First-principles data

## InGaZnO<sub>4</sub> (amorphous, quench rate = 270 K/ps), H atom (of a hydroxyl; nearest O at 1.002 and 1.67 Å; its O has Ga at 1.89 Å (which has 5 O), In at 2.27 Å (6 O), Ga at 2.31 Å (5 O)) at interstitial H (charge +1; as a hydroxyl; nearest metals Ga at 2.5 Å, Ga at 2.6 Å, Ga at 2.7 Å, In at 2.8 Å and Zn at 2.8 Å)
LAK on r2SCAN geometries results
remark: such values missed their lab check, which had only other elements; a learned potential made the glass
NQCC C_Q for ²H: 0.185 MHz
η (EFG): 0.08

## amorphous oxide with a metal composition of In:Ga:Zn = 3:1:2, H atom (neighbours Ga at 1.71 Å (which has 5 O), In at 2.18 Å (3 O); nearest O at 2.56 and 2.67 Å) at an O vacancy holding two H (charge 0; as two H on metals; the missing O was bonded to 2 In and 1 Ga; nearest metals In at 1.8 Å, Ga at 2.1 Å, In at 2.4 Å, Ga at 3.1 Å and Zn at 3.4 Å)
LAK on r2SCAN geometries results
remark: such values missed their lab check, which had only other elements; a learned potential made the glass; includes a lasting rearrangement of the glass
NQCC C_Q for ²H: 0.057 MHz
η (EFG): 0.21